## MgSr3O (Pm-3m)
r2SCAN+rVV10 results
optical transmission window width above the lowest-energy plasmon: 0.00 eV
width of the spectral range with hyperbolic behavior: 0.00 eV
CIE 1976 a,b chroma: 10
color coordinate L*: 67
CIELAB a*: 4
colour coordinate b*: -9

## RuIr3GaGe3 (R3)
r2SCAN+rVV10, with independent particles results
imaginary refractive index k of the film at 193 nm: 2.45
193 nm refractive index (RI) of the film: 2.79
layer thickness d (OD = 3, λ = 193 nm): 41 nm